non-crystalline GeSe, reaction Ge-Ge + HCl → Ge-Cl + H-Ge of one molecule with one Ge-Ge bond, at one 2.52 Å bond picked as typical, with the attacked Ge bonded to 4 Ge, and the leaving Ge to 2 Se and 2 Ge at angles of 85°, 114° and 120° to the bond | rev-vdW-DF2 on r²SCAN+rVV10 geometries (remark: not checked against measurements; a learned potential made the glass) | pre-reactive complex energy relative to the separated reactants (free molecule and empty glass) 0.59 eV
hydrogenated a-Si containing 10 atomic percent hydrogen (represented by H12Si108), reaction Si-Si + H2S → Si-SH + H-Si of one molecule with one Si-Si bond, at one 2.41 Å bond picked as typical, with the attacked Si bonded to 4 Si, and the leaving Si to 4 Si at angles of 90°, 107° and 118° to the bond | r²SCAN+rVV10 (remark: not checked against measurements; a learned potential made the glass; some cells of the glass have a lower form) | pre-reactive complex energy relative to the separated reactants (free molecule and empty glass) 0.36 eV
SiBCN (amorphous, 8 at% H, model formula Si28B24N54C8H10), reaction B-N + HBr → B-Br + H-N of one molecule with one B-N bond, at one 1.44 Å bond picked as typical, with the attacked B bonded to 2 N and 1 C, and the leaving N to 2 B and 1 Si at angles of 98° and 129° to the bond | r²SCAN+rVV10 (remark: not checked against measurements; the glass is a bond-switching model; this glass's gap and easiest reactions may be those of defects) | pre-reactive complex energy relative to the separated reactants (free molecule and empty glass) 2.20 eV